{"compound": "the reaction SiH3I* → SiH2I* + H* on Ni/Si-terminated NiSi(111)", "method": "RPBE//rev-vdW-DF2", "remark": "DFT didn't follow the whole path; the reactant is unbound in this method, so this means little", "activation barrier from the adsorbed reactant [eV]": 0.31}
{"compound": "a-La₂Si₂O₇", "system": "reaction Si-O + H2O → Si-OH + H-O of one molecule with one Si-O bond, attack at Si with 4 O nearest neighbors, breaking a typical 1.59 Å bond to O, which has 1 Si and 2 La neighbors and bond angles of 95° and 119° with that bond", "method": "transition-state theory on r²SCAN+rVV10", "remark": "not checked against measurements; a learned potential made the glass; other bonds change too; the search is unsure in glasses with a metal; the attacked bond doesn't fully break; no tunnelling or back reaction", "log10 of the rate constant in s⁻¹ (once the molecule is beside the bond, 400 °C)": 6.8, "log10 of the rate per bond in s⁻¹ (in equilibrium with the gas at 1 bar, 400 °C)": -3.4, "log10 of the rate constant in s⁻¹ (once the molecule is beside the bond, 900 °C)": 9.5, "log10 of the rate per bond in s⁻¹ (in equilibrium with the gas at 1 bar, 900 °C)": 0.0}
{"compound": "P + Cr system (two neutral atoms in free space)", "system": "lowest state found, V(r)/(Z_1Z_2e²/4πε_0r)", "method": "scalar-relativistic r²SCAN", "remark": "not checked against measurements", "screening function (1.8 Å apart)": -0.000377, "screening function (2 Å apart)": -0.000815}
{"compound": "rutile SnO₂", "space_group": "P4₂/mnm, tetragonal", "system": "Al-for-Sn substitution, charge 0, spin 1/2, about C2v symmetry, nucleus: Sn with 6 O at 2.06 to 2.11 Å, 4.8 Å from the atom with the most spin", "method": "HSE06", "remark": "the isotropic part lacks core polarization", "principal ¹¹⁹Sn hyperfine value (smallest in size) [MHz]": 9.88, "principal ¹¹⁹Sn hyperfine value (middle in size) [MHz]": 9.91, "principal ¹¹⁹Sn hyperfine value (largest in size) [MHz]": 11.1}
{"compound": "amorphous In-Ga oxide (In:Ga = 1:1)", "system": "O atom (bonded to 1 In and 2 Ga at 1.84 to 2.43 Å), defect-free, quenched sample 4", "method": "LAK on r²SCAN geometries", "remark": "such values missed their lab check; a learned potential made the glass", "quadrupole coupling C_Q of ¹⁷O [MHz]": 4.80}
{"compound": "H at an interstitial site in amorphous In-Ga-Zn oxide (In:Ga:Zn = 4:2:3 at. ratio)", "system": "model 1 (168 atoms/cell), Fermi level at E_C, reservoir ½H₂", "method": "DD-PBE0", "remark": "a learned potential made the glass; the activation energy is too high, to judge by measurements; the highest saddle's energy is only estimated", "lowest formation energy plus long-range migration barrier (charge +1) [eV]": 0.70}
{"compound": "[AsO₂(H₃SiO₄)(OH)]⁻ dissolved in water", "system": "tetrahedral, singlet, ligand bound by 1 O, protonated at O ×3; ligand, in any protonation state: silicate", "method": "B3LYP-D4/C-PCM with 12 explicit outer waters", "mean bond length from As to the ligand's O [Å]": 1.758, "mean bond length from As to oxo [Å]": 1.664, "mean bond length from As to hydroxide [Å]": 1.753, "number of hydrogen bonds donated to the outer waters": 4, "number of hydrogen bonds accepted from the outer waters": 8}
{"compound": "*CHOH → *COH + *H on NbSi₂(101̄2) (Si-terminated)", "method": "r²SCAN+rVV10//rev-vdW-DF2", "remark": "the same calculation in rev-vdW-DF2 missed its lab check; the surface itself rearranges", "activation barrier from the adsorbed reactant [eV]": 0.75}
{"compound": "amorphous In-Ga-Zn oxide (In:Ga:Zn = 1:1:2)", "system": "Zn atom (bonded to 4 O at 1.95 to 2.08 Å), defect-free, quenched sample 6", "method": "r²SCAN", "remark": "such values missed their lab check; a learned potential made the glass", "quadrupole coupling C_Q of ⁶⁷Zn [MHz]": 17.2, "field-gradient asymmetry η": 0.88}
{"compound": "a-Si₃N₄ with 4.3 NH₂/nm² and 4.3 NH/nm²", "system": "TiCl4 adsorbed on a full inhibitor layer of acetylacetone (enol) (bound by Hacac + NH2* → C5H7O2* + NH3; 3.4 per nm²), less one molecule per cell,, A = 1.16 nm² per cell", "method": "rev-vdW-DF2//r²SCAN+rVV10", "remark": "not checked against measurements; one patch of a glass that a learned potential made; the slab has a lower form", "molecular adsorption energy (negative if bound) [eV]": -0.94}
{"compound": "unsupported 6-cation-layer (001) slab cleaved from ferroelectric o-HfO₂ (Pca21)", "system": "polar c axis, 1 O replaced by 2 F apiece on each surface per 26 Å² cell, faces labeled by the as-cut polarization", "method": "r²SCAN on r²SCAN+rVV10 geometries", "remark": "not checked against measurements", "energy of the crystal that it was cut from relative to the bulk monoclinic (P21/c) phase [meV per cation]": 61.7}
{"compound": "freestanding (100)-oriented tetragonal ZrO₂ (P42/nmc) thin film with a thickness of 8 cation layers", "system": "indices based on a 3.6 × 3.6 × 5.2 Å unit cell, 2×1 in-plane supercell, no adsorbates", "method": "r²SCAN+rVV10", "remark": "not checked against measurements; the film left that phase as it relaxed, and what it became depends on the search", "mean bond length in cation layer 1 (counted from the surface, mean of both faces) [Å]": 2.114, "mean bond length in cation layer 2 (counted from the surface, mean of both faces) [Å]": 2.142, "mean bond length in cation layer 3 (counted from the surface, mean of both faces) [Å]": 2.123, "mean bond length in cation layer 4 (counted from the surface, mean of both faces) [Å]": 2.132}
{"compound": "H-transfer step from adsorbed CH₃NH to the Mo(111) surface, CH₃NH* → CH₃N* + H*", "method": "optB88-vdW//rev-vdW-DF2", "remark": "not checked against measurements", "reaction energy (each species adsorbed separately) [eV]": -0.25}
{"compound": "reaction [Ni(OH)(H₂O)₅]²⁺ ⇌ [Ni(OH)₂(H₂O)₄]⁺ + H⁺ in aqueous solution", "method": "ωB97M-V/C-PCM//B3LYP-D4 with no outer waters and a literature proton hydration energy", "remark": "the same calculation in ωB97M-V/SMD missed its lab check; a ligand is largely a radical, so the oxidation state is only formal", "pKa at 25 °C": -1.5}
{"compound": "reaction Al(N(CH3)2)3* → Al(N(CH3)2)2* + N(CH3)2* on Al-terminated γ-TiAl(110)", "method": "r²SCAN+rVV10//rev-vdW-DF2", "remark": "this method puts whole depositions too far uphill; the slab's lower magnetic state isn't used", "reaction energy (each species adsorbed separately) [eV]": -0.31}
{"compound": "cubic RuSi", "space_group": "Pm3̄m, cubic", "system": "isolated 0.44 nm thick (100) slab, 3 atomic layers, symmetric Si termination", "method": "RPBE on rescaled r²SCAN geometries", "remark": "this method missed its lab check on elements' work functions", "work function [eV]": 5.03}